Task: estimate the r2SCAN+rVV10 result for the (021) surface of C14H18O12S2Zn (space group P-1) (ending in O over 3 H, from the bulk band edges).
Answer: E_vac − E_VBM 6.23 eV